a-InGaZnO4 cooled at a rate of 270 × 10¹² K/s, O atom (bonded to 1 In, 2 Ga and 1 Zn at 1.90 to 2.47 Å), sample 1, generated by quenching, no defect introduced / r2SCAN with semicore states (remark: such values missed their lab check; a learned potential made the glass) / ¹⁷O quadrupole coupling constant (C_Q): 2.63 MHz